{"compound": "MgGeTeO₆", "space_group": "#102", "system": "temperature: 300", "method": "Boltzmann equation in PET-MAD, on a structure that the potential relaxed and DFT didn't", "share of the lattice thermal conductivity that is tunnelling between modes at 300 K by the Boltzmann equation in a learned potential [%]": 1.34, "share of the heat-carrying phonons' scattering that is by four-phonon collisions at 300 K by the Boltzmann equation in a learned potential [%]": 2.5, "free path beyond which half of the heat is carried at 300 K by the Boltzmann equation in a learned potential [nm]": 90.6, "lattice thermal conductivity along a at 300 K by the Boltzmann equation in a learned potential [W/(m K)]": 22.22, "lattice thermal conductivity along b at 300 K by the Boltzmann equation in a learned potential [W/(m K)]": 22.22, "lattice thermal conductivity along c at 300 K by the Boltzmann equation in a learned potential [W/(m K)]": 26.37}
{"compound": "Mg₃Li₄Te₃I₄", "space_group": "#146", "system": "temperature: 300", "method": "Boltzmann equation in PET-MAD, on a structure that the potential relaxed and DFT didn't", "share of the lattice thermal conductivity that is tunnelling between modes at 300 K by the Boltzmann equation in a learned potential [%]": 5.88, "share of the heat-carrying phonons' scattering that is by four-phonon collisions at 300 K by the Boltzmann equation in a learned potential [%]": 18.1, "free path beyond which half of the heat is carried at 300 K by the Boltzmann equation in a learned potential [nm]": 50.4, "lattice thermal conductivity along a at 300 K by the Boltzmann equation in a learned potential [W/(m K)]": 2.06, "lattice thermal conductivity along b at 300 K by the Boltzmann equation in a learned potential [W/(m K)]": 2.06, "lattice thermal conductivity along c at 300 K by the Boltzmann equation in a learned potential [W/(m K)]": 2.17}
{"compound": "Mo₂O₁₁P₂", "space_group": "#7", "system": "temperature: 300", "method": "Boltzmann equation in PET-MAD, on a structure that the potential relaxed and DFT didn't", "share of the lattice thermal conductivity that is tunnelling between modes at 300 K by the Boltzmann equation in a learned potential [%]": 27.29, "share of the heat-carrying phonons' scattering that is by four-phonon collisions at 300 K by the Boltzmann equation in a learned potential [%]": 24.0, "free path beyond which half of the heat is carried at 300 K by the Boltzmann equation in a learned potential [nm]": 3.5, "lattice thermal conductivity along a at 300 K by the Boltzmann equation in a learned potential [W/(m K)]": 2.28, "lattice thermal conductivity along b at 300 K by the Boltzmann equation in a learned potential [W/(m K)]": 1.26, "lattice thermal conductivity along c at 300 K by the Boltzmann equation in a learned potential [W/(m K)]": 1.11}
{"compound": "Al₆OsFe₈Si₉", "space_group": "#2", "system": "temperature: 300", "method": "Boltzmann equation in PET-MAD, on a structure that the potential relaxed and DFT didn't", "share of the lattice thermal conductivity that is tunnelling between modes at 300 K by the Boltzmann equation in a learned potential [%]": 11.00, "share of the heat-carrying phonons' scattering that is by four-phonon collisions at 300 K by the Boltzmann equation in a learned potential [%]": 4.0, "free path beyond which half of the heat is carried at 300 K by the Boltzmann equation in a learned potential [nm]": 38.3, "lattice thermal conductivity along a at 300 K by the Boltzmann equation in a learned potential [W/(m K)]": 6.09, "lattice thermal conductivity along b at 300 K by the Boltzmann equation in a learned potential [W/(m K)]": 4.96, "lattice thermal conductivity along c at 300 K by the Boltzmann equation in a learned potential [W/(m K)]": 5.33}
{"compound": "HfW3O8", "space_group": "P3m1", "system": "temperature: 300", "method": "Boltzmann equation in PET-MAD, on a structure that the potential relaxed and DFT didn't", "share of the lattice thermal conductivity that is tunnelling between modes at 300 K by the Boltzmann equation in a learned potential [%]": 1.25, "share of the heat-carrying phonons' scattering that is by four-phonon collisions at 300 K by the Boltzmann equation in a learned potential [%]": 2.7, "free path beyond which half of the heat is carried at 300 K by the Boltzmann equation in a learned potential [nm]": 80.3, "lattice thermal conductivity along a at 300 K by the Boltzmann equation in a learned potential [W/(m K)]": 15.97, "lattice thermal conductivity along b at 300 K by the Boltzmann equation in a learned potential [W/(m K)]": 15.97, "lattice thermal conductivity along c at 300 K by the Boltzmann equation in a learned potential [W/(m K)]": 11.30}
{"compound": "SnP₂O₆", "space_group": "#148", "system": "temperature: 300, grain: 20", "method": "Boltzmann equation in PET-MAD, on a structure that the potential relaxed and DFT didn't", "share of the lattice thermal conductivity that is tunnelling between modes at 300 K by the Boltzmann equation in a learned potential [%]": 1.52, "share of the heat-carrying phonons' scattering that is by four-phonon collisions at 300 K by the Boltzmann equation in a learned potential [%]": 9.2, "free path beyond which half of the heat is carried at 300 K by the Boltzmann equation in a learned potential [nm]": 47.7, "lattice thermal conductivity along a at 300 K by the Boltzmann equation in a learned potential [W/(m K)]": 12.98, "lattice thermal conductivity along b at 300 K by the Boltzmann equation in a learned potential [W/(m K)]": 12.98, "lattice thermal conductivity along c at 300 K by the Boltzmann equation in a learned potential [W/(m K)]": 13.55}
{"compound": "Cs8Pb7SnO12", "space_group": "R3", "system": "temperature: 300", "method": "Boltzmann equation in PET-MAD, on a structure that the potential relaxed and DFT didn't", "share of the lattice thermal conductivity that is tunnelling between modes at 300 K by the Boltzmann equation in a learned potential [%]": 25.79, "share of the heat-carrying phonons' scattering that is by four-phonon collisions at 300 K by the Boltzmann equation in a learned potential [%]": 9.4, "free path beyond which half of the heat is carried at 300 K by the Boltzmann equation in a learned potential [nm]": 22.4, "lattice thermal conductivity along a at 300 K by the Boltzmann equation in a learned potential [W/(m K)]": 0.81, "lattice thermal conductivity along b at 300 K by the Boltzmann equation in a learned potential [W/(m K)]": 0.81, "lattice thermal conductivity along c at 300 K by the Boltzmann equation in a learned potential [W/(m K)]": 0.82}
{"compound": "CoPbSiO₄", "space_group": "#173", "system": "temperature: 300", "method": "Boltzmann equation in PET-OMat, on a structure that the potential relaxed and DFT didn't", "share of the lattice thermal conductivity that is tunnelling between modes at 300 K by the Boltzmann equation in a learned potential [%]": 69.32, "share of the heat-carrying phonons' scattering that is by four-phonon collisions at 300 K by the Boltzmann equation in a learned potential [%]": 29.7, "free path beyond which half of the heat is carried at 300 K by the Boltzmann equation in a learned potential [nm]": 3.1, "lattice thermal conductivity along a at 300 K by the Boltzmann equation in a learned potential [W/(m K)]": 0.54, "lattice thermal conductivity along b at 300 K by the Boltzmann equation in a learned potential [W/(m K)]": 0.54, "lattice thermal conductivity along c at 300 K by the Boltzmann equation in a learned potential [W/(m K)]": 0.68}